First-principles data

Q: What does HSE06 on r2SCAN geometries give for an O atom (neighbours Zn at 1.98 Å (which has 3 O), Zn at 2.01 Å (4 O), In at 2.11 Å (4 O), Zn at 2.14 Å (5 O); 2.71 Å from the defect) at an O vacancy (charge +1; the missing O was bonded to 1 In and 4 Zn; nearest metals Zn at 2.0 Å, Zn at 2.0 Å, Zn at 2.0 Å, In at 2.5 Å and Zn at 2.7 Å) in amorphous In-Zn oxide (In:Zn = 1:5) (remark: a learned potential made the glass; it may ionize in a larger cell; this form is never the stable one in HSE06)?
A: The s-orbital spin population in the atom's PAW sphere is 0.003 electrons and the np↑ − np↓ within the atomic PAW sphere is 0.035 electrons.

Task: estimate the HSE06 on r2SCAN geometries result for a Ga atom (neighbours O at 1.82, 1.83, 1.87 and 1.88 Å; nearest metal Ga at 2.99 Å; 4.13 Å from the defect) at an O vacancy holding one H (charge 0; as H on metal; the missing O was bonded to 3 Ga; nearest metals Ga at 1.2 Å, Ga at 1.8 Å, Ga at 2.5 Å, Ga at 3.1 Å and Ga at 3.2 Å) in Ga₂O₃ in the amorphous phase (remark: a learned potential made the glass; this form is never the stable one in HSE06).
Answer: s-orbital spin population in the atom's PAW sphere 0.002 electrons, np↑ − np↓ within the atomic PAW sphere 0.002 electrons and spin-up minus spin-down d occupation in the atom's PAW sphere 0.001 electrons

Task: estimate the r²SCAN result for a Zn atom (neighbours O at 1.87, 1.91 and 2.06 Å; nearest metal Ga at 2.66 Å; 1.68 Å from the defect) at an O vacancy holding one H (charge 0; as H on metal; the missing O was bonded to 1 Ga and 3 Zn; nearest metals Zn at 1.7 Å, Ga at 1.8 Å, Zn at 2.0 Å, In at 3.2 Å and Ga at 3.5 Å) in amorphous In-Ga-Zn oxide (In:Ga:Zn = 3:2:1) (remark: a learned potential made the glass; this form is never the stable one in HSE06).
Answer: s-orbital spin population in the atom's PAW sphere 0.033 electrons, np↑ − np↓ within the atomic PAW sphere 0.048 electrons and spin-up minus spin-down d occupation in the atom's PAW sphere 0.022 electrons

Q: What does r²SCAN give for an O atom (neighbours Ga at 1.82 Å (which has 3 O), Zn at 1.98 Å (4 O), In at 2.14 Å (5 O); 2.84 Å from the defect) at an O vacancy (charge +1; the missing O was bonded to 1 In and 2 Ga; nearest metals Ga at 1.7 Å, In at 2.2 Å, Ga at 2.5 Å, Zn at 3.0 Å and Ga at 3.5 Å) in amorphous InGaZnO4 of low density (5.53 g/cm³) (remark: a learned potential made the glass; it may ionize in a larger cell; this form is never the stable one in HSE06)?
A: The s-orbital spin population in the atom's PAW sphere is 0.004 electrons and the np↑ − np↓ within the atomic PAW sphere is 0.062 electrons.

Task: estimate the r²SCAN result for a Zn atom (neighbours O at 1.98, 2.03, 2.06 and 2.08 Å; H at 1.80 Å; nearest metal Zn at 2.86 Å; 1.8 Å from the defect) at interstitial H (charge 0; as H on metal; nearest metals Zn at 1.7 Å, Zn at 1.8 Å, Zn at 3.0 Å, Zn at 3.2 Å and Zn at 3.3 Å) in Ga-Zn-O in the amorphous phase (Ga:Zn at. ratio 1:5) (remark: a learned potential made the glass; this form is never the stable one in HSE06).
Answer: s-orbital spin population in the atom's PAW sphere -0.008 electrons, np↑ − np↓ within the atomic PAW sphere -0.001 electrons and spin-up minus spin-down d occupation in the atom's PAW sphere 0.057 electrons

Task: estimate the r²SCAN result for an O atom (neighbours Ga at 1.84 Å (which has 3 O), Ga at 1.86 Å (4 O), Zn at 1.97 Å (4 O); 2.79 Å from the defect) at an O vacancy (charge +1; the missing O was bonded to 2 Ga and 1 Zn; nearest metals Ga at 1.6 Å, Zn at 2.0 Å, Ga at 2.5 Å, Zn at 2.9 Å and Ga at 3.1 Å) in amorphous Ga-Zn oxide (Ga:Zn = 2:1) (remark: a learned potential made the glass; this form is never the stable one in HSE06).
Answer: s-orbital spin population in the atom's PAW sphere 0.007 electrons and np↑ − np↓ within the atomic PAW sphere 0.042 electrons

Task: estimate the r²SCAN result for an In atom (neighbours O at 2.07, 2.10, 2.14 and 2.14 Å; nearest metal Zn at 3.01 Å; 2.26 Å from the defect) at an O vacancy (charge +1; the missing O was bonded to 3 In and 1 Zn; nearest metals Zn at 1.8 Å, In at 2.3 Å, In at 2.5 Å, In at 2.8 Å and In at 2.9 Å) in amorphous In-Ga-Zn oxide (In:Ga:Zn = 5:1:6) (remark: a learned potential made the glass; it may ionize in a larger cell; this form is never the stable one in HSE06).
Answer: s-orbital spin population in the atom's PAW sphere 0.038 electrons, np↑ − np↓ within the atomic PAW sphere 0.033 electrons and spin-up minus spin-down d occupation in the atom's PAW sphere 0.012 electrons

Q: What does r²SCAN give for an In atom (neighbours O at 2.07, 2.09, 2.10, 2.19, 2.27 and 2.52 Å; nearest metal Zn at 3.03 Å; 4.99 Å from the defect) at an O vacancy (charge +1; the missing O was bonded to 1 In, 1 Ga and 2 Zn; nearest metals Ga at 1.7 Å, Zn at 2.3 Å, In at 2.4 Å, Zn at 2.5 Å and Zn at 3.3 Å) in amorphous 4:1:1 indium-gallium-zinc oxide (remark: a learned potential made the glass; it may ionize in a larger cell; this form is never the stable one in HSE06)?
A: The s-orbital spin population in the atom's PAW sphere is 0.005 electrons, the np↑ − np↓ within the atomic PAW sphere is 0.003 electrons and the spin-up minus spin-down d occupation in the atom's PAW sphere is 0.001 electrons.

Q: What does HSE06 on r2SCAN geometries give for an In atom (neighbours O at 2.11, 2.13, 2.14 and 2.22 Å; nearest metal Ga at 3.14 Å; 1.69 Å from the defect) with the most spin in its sphere at an O vacancy holding one H (charge 0; as H on metal; the missing O was bonded to 1 In, 1 Ga and 2 Zn; nearest metals In at 1.7 Å, In at 2.2 Å, In at 2.3 Å, Zn at 2.9 Å and Ga at 3.4 Å) in amorphous 4:2:3 indium-gallium-zinc oxide (remark: a learned potential made the glass; this form is never the stable one in HSE06)?
A: The s-orbital spin population in the atom's PAW sphere is 0.086 electrons, the np↑ − np↓ within the atomic PAW sphere is 0.076 electrons and the spin-up minus spin-down d occupation in the atom's PAW sphere is 0.010 electrons.

Task: estimate the HSE06 on r2SCAN geometries result for an In atom (neighbours O at 2.06, 2.08, 2.10, 2.19 and 2.23 Å; nearest metal Zn at 3.20 Å; 4.65 Å from the defect) at an O vacancy (charge +1; the missing O was bonded to 1 In and 3 Zn; nearest metals Zn at 1.9 Å, Zn at 2.4 Å, In at 2.4 Å, Zn at 2.5 Å and In at 3.3 Å) in amorphous In-Zn oxide (In:Zn = 2:1) (remark: a learned potential made the glass; this form is never the stable one in HSE06).
Answer: s-orbital spin population in the atom's PAW sphere -0.001 electrons, np↑ − np↓ within the atomic PAW sphere -0.001 electrons and spin-up minus spin-down d occupation in the atom's PAW sphere 0.000 electrons

Q: What does r²SCAN give for an O atom (neighbours Ga at 1.86 Å (which has 5 O), Ga at 1.89 Å (4 O), Zn at 2.02 Å (4 O); 2.46 Å from the defect) at interstitial H (charge 0; as H on metal; nearest metals Zn at 1.8 Å, Ga at 2.4 Å, Ga at 2.6 Å, Ga at 3.1 Å and Ga at 3.3 Å) in amorphous 1:3:2 indium-gallium-zinc oxide (remark: a learned potential made the glass; this form is never the stable one in HSE06)?
A: The s-orbital spin population in the atom's PAW sphere is 0.004 electrons and the np↑ − np↓ within the atomic PAW sphere is 0.049 electrons.

Task: estimate the HSE06 on r2SCAN geometries result for an O atom (neighbours Ga at 1.84 Å (which has 4 O), Zn at 2.05 Å (4 O), Ga at 2.06 Å (5 O), Ga at 2.29 Å (5 O); 2.44 Å from the defect) at interstitial H (charge 0; as H on metal; nearest metals Zn at 1.8 Å, Ga at 2.6 Å, Ga at 2.7 Å, Ga at 2.8 Å and Ga at 2.9 Å) in amorphous Ga-Zn oxide (Ga:Zn = 1:1) (remark: a learned potential made the glass; this form is never the stable one in HSE06).
Answer: s-orbital spin population in the atom's PAW sphere 0.005 electrons and np↑ − np↓ within the atomic PAW sphere 0.100 electrons